{"formula": "amorphous phase of InGaZnO4 (270 K/ps quench)", "case": "O atom (bonded to 1 In and 2 Ga at 1.86 to 2.34 Å), melt-quench model no. 5, without defects", "xc": "HSE06 on r²SCAN geometries", "remark": "such values missed their lab check; a learned potential made the glass", "¹⁷O quadrupole coupling C_Q (eQV_zz/h) [MHz]": 4.71}